{"formula": "CdO8Sn3Zn", "sg": "Cm, monoclinic", "xc": "r2SCAN", "remark": "doubtful: the cell and its end members may not have kept one structure", "ΔH_mix relative to Cd2Sn3O8 (C2/m) and Zn2Sn3O8 (C2/m) [meV per atom]": 9.352}